## ScZr4N [P-1], neutral Zr vacancy (14-fold site), 36-atom cell
optPBE-vdW results
density of states within about 0.4 eV of the Fermi energy: 1.056 states/eV per atom

## B3 Mo3 Ni1 [Cmcm, no. 63], Cl<sub>B</sub> (next to 2 B), site fraction 1/18
DFT-r2SCAN results
density of states within about 0.4 eV of the Fermi energy: 0.429 states/eV per atom